{"formula": "Sc4PdNi2Zn", "sg": "R-3m", "case": "(10-10) surface, 6.5 Å film", "xc": "PBEsol", "density of states within about 0.2 eV of the Fermi energy [states/eV per atom]": 0.825}